DFT results

hexagonal SrRh6SbAs3 (P-6m2, no. 187)
functional: optB88-vdW
D(E) averaged from about 0.4 eV below to about 0.4 eV above E_F: 0.525 states/eV per atom

rhombohedral NaZr2AsTe2 (R-3m, no. 166), neutral Na antisite on the Te site, calculated in a cell of 24 atoms
functional: DFT (PBEsol)
D(E) averaged from about 0.4 eV below to about 0.4 eV above E_F: 0.305 states/eV per atom

monoclinic YWO4 (C2/c, no. 15), neutral W-site vacancy, calculated in a cell of 24 atoms
functional: HSE06 hybrid DFT
D(E) averaged from about 0.4 eV below to about 0.4 eV above E_F: 0.176 states/eV per atom

Ti5Ta5Si6 (Amm2), neutral Ta vacancy (next to 5 Si, 4 Ta and 6 Ti), 32-atom cell
functional: r2SCAN+SOC
D(E) averaged from about 0.4 eV below to about 0.4 eV above E_F: 0.628 states/eV per atom

trigonal La9In3O2 (P-3m1, no. 164), neutral In self-interstitial, calculated in a cell of 28 atoms
functional: r2SCAN+rVV10
D(E) averaged from about 0.4 eV below to about 0.4 eV above E_F: 0.822 states/eV per atom

rhombohedral TiTaNb2C3 (R3m, no. 160), neutral Ta antisite on the Ti site, calculated in a cell of 28 atoms
functional: DFT (PBEsol)
D(E) averaged from about 0.4 eV below to about 0.4 eV above E_F: 0.464 states/eV per atom

monoclinic Sn4GeSi9 (Cm, no. 8), neutral Sn-site vacancy (site 4 of 4), calculated in a cell of 42 atoms
functional: HSE06 hybrid DFT
remark: doubtful: a label or description may not fit the structure that was computed
D(E) averaged from about 0.4 eV below to about 0.4 eV above E_F: 0.113 states/eV per atom

orthorhombic IrRhGe4 (Fddd, no. 70)
functional: r2SCAN meta-GGA
D(E) averaged from about 0.4 eV below to about 0.4 eV above E_F: 0.372 states/eV per atom